DFT results

| crystal | space group | case | theory | ionization energy [eV] |
|---|---|---|---|---|
| ordered Ge0.25Si0.75 (11-20) | R3m | 3.9 Å layer with hydrogen surface passivation | PBEsol | 5.02 |